Task: estimate the rev-vdW-DF2 result for Si_ad on the (10-11) face of Ru (1.5 × 10¹⁴ Si atoms/cm², lowest-energy position) (remark: this method missed its lab check on pure metals).
Answer: ΔE_ads(Si) with respect to solid Si, exothermic negative -1.82 eV

Q: What does BEEF-vdW on rescaled rev-vdW-DF2 geometries give for atomic F on the Si-terminated ZrSi2(021) surface (axes c < a < b, 1.6 F atoms/nm², most stable site) (remark: the same calculation in rev-vdW-DF2 missed its lab check on pure metals)?
A: The reaction energy of HF(g) → F* + ½ H2(g), negative if exothermic is -1.39 eV.

Q: What does HSE06-D3(BJ) on r2SCAN+rVV10 geometries give for one N2 molecule on free-standing monolayer h-BN with a four-atom pore (one N and its three nearest neighbours) whose 6 edge atoms are each terminated by one H (remark: r2SCAN+rVV10 missed its lab check on the few such cases measured)?
A: The physisorption energy (negative if bound) is -0.159 eV.

Q: What does RPBE on rescaled rev-vdW-DF2 geometries give for P(ads) on the (Al,Ni)-terminated (110) face of NiAl (1.4 × 10¹⁴ P atoms/cm², lowest-energy position) (remark: the same calculation in rev-vdW-DF2 missed its lab check on pure metals)?
A: The phosphorus adsorption energy ΔE_ads referenced to PH3(g) − 3/2 H2(g) (negative values are exothermic) is -0.66 eV.

Q: What does rev-vdW-DF2 give for atomic S on the TiN(100) surface (1.4 S atoms/nm², most stable site) (remark: this method missed its lab check on pure metals)?
A: The reaction energy for H2S(g) → S(ads) + H2(g) (negative if exothermic) is -0.61 eV.

Task: estimate the BEEF-vdW on rescaled rev-vdW-DF2 geometries result for atomic P on the Mo(111) surface (1.9 P atoms/nm², most stable site) (remark: the same calculation in rev-vdW-DF2 missed its lab check on pure metals).
Answer: phosphorus adsorption energy ΔE_ads referenced to PH3(g) − 3/2 H2(g) (negative values are exothermic) -2.44 eV